HISS+SOC gives monoclinic Al₂S₂Se in Cc (remark: without LO-TO splitting) an ω_max(Γ) of 518 cm^-1.

LDA gives trigonal TiMo₂Se₆ (titanium molybdenum selenide) in P3m1 (-0.5% biaxial strain in the (0001) plane) a density of states N(E) averaged over approximately EF ± 0.2 eV of 0.172 states/eV per atom, an E_strained − E_unstrained of 0.626 meV atom⁻¹ and an average in-plane stress (tensile positive) of -1.030 GPa.

vdW-DF-cx predicts that rhombohedral LaIrH₆ (lanthanum iridium hydride) in R-3m (+2.4% biaxial strain in the (11-20) plane) has an atomic volume of 9.4 A^3/atom.

PET-OMat-S (machine-learned potential) gives orthorhombic In₄GaPAs₄ in Imm2 (-0.8% uniaxial strain along [010]) a minimum optical phonon frequency ω_min at the Γ point (imaginary modes negative) of 44.08 cm^-1.

DD-PBE0 gives Mg5S3Se2 in Cm (-1.2% biaxial strain in the (001) plane) a calculated direct gap Eg,dir of 4.567 eV.

LDA predicts that cubic Mn₃ZnO₄ (manganese zinc oxide) in P-43m (remark: not the ground state) has an E_form of -1.24 eV/atom.

r2SCAN gives trigonal InAl₃N₂As₂ in P3m1 (-0.5% biaxial strain in the (11-20) plane) an atomic volume of 17.4 A^3/atom.

PBEsol+D3(BJ) gives monoclinic Cs₂Be₂Br₅Cl in Cm a harmonic mean of the directional hole effective masses of 1.820 m0.